Computed values

Formula & Space group & System & Functional & Remark & Result \\
\hline
WFe2Ni & P4/mmm & - & TASK & doubtful & density of states within about 0.2 eV of the Fermi level 0.711 states/eV per atom; mean Fermi velocity 3.177 10⁵ m/s; spin polarisation near the Fermi level 5.06 %; largest spin moment on one atom 2.079 μB \\
ordered Ba1.5Sr0.5Ag2Te3 & Cm & - & r2SCAN meta-GGA & without LO-TO splitting & highest zone-center phonon frequency 140 cm⁻¹ \\
PdSe2F & C2221 & - & HSE06 hybrid DFT & without LO-TO splitting & highest zone-center phonon frequency 304 cm⁻¹ \\
Li3MoO3F3 & R3 & at 3 gigapascals & DFT (PBEsol) & - & lowest optical phonon at the zone centre (negative if imaginary) 166.8 cm⁻¹; mean electronic relative permittivity 3.074; long-wavelength refractive index (mean over directions) 1.753; birefringence (extraordinary less ordinary index) -0.143 \\
YAgAu2 & P4/mmm & cell parameters taken from YRhAu2 & optB86b-vdW & - & density of states within about 0.2 eV of the Fermi level 0.621 states/eV per atom; mean Fermi velocity 5.439 10⁵ m/s \\
TiSi3C4 & P-4m2 & - & DFT (PBEsol) & doubtful & mean electronic relative permittivity 9.882; long-wavelength refractive index (mean over directions) 3.144 \\
K2H2SSe & Pm & - & DFT (PBEsol) & without LO-TO splitting & highest zone-center phonon frequency 2541 cm⁻¹ \\
K2CdSiS4 & C2 & - & r2SCAN meta-GGA & doubtful & hole mass (harmonic mean over directions) 2.553 m_e \\
ordered Ba0.8Ca0.2Te & I4/mmm & - & DFT (PBEsol) & doubtful & mean electron effective mass 0.36 electron masses \\
Ca2AuZn3 & R-3m & - & r2SCAN meta-GGA & - & volume 19.7 Å³ per atom \\
Cd3WN4 & I-42m & - & PET-MAD-S 1.6 (machine-learned potential) & - & elastic constant C44 50.31 GPa; Poisson's ratio (Hill average) 0.352; longitudinal speed of sound in a polycrystal 4.717 km/s; transverse speed of sound in a polycrystal 2.252 km/s; elastic Debye temperature 303.6 K \\
La2AuSi & Pmmm & - & r2SCAN meta-GGA & - & density 7.999 g/cm³; mean distance to the nearest neighbour 3.215 Å; lattice constant a 3.548 Å; lattice constant b 3.920 Å; lattice constant c 7.505 Å; mean distance from the Au site to its 14 nearest neighbours 3.487 Å \\